According to DFT (PBE), β-TaNO (-4.5% biaxial (001) strain at constant perpendicular cell length) has a hole eff. mass (directional harmonic avg.) of 1.191 m_e, an elastic strain energy of 103.4 meV atom⁻¹ and an average in-plane normal stress (+ tensile, − compressive) of -36.98 GPa.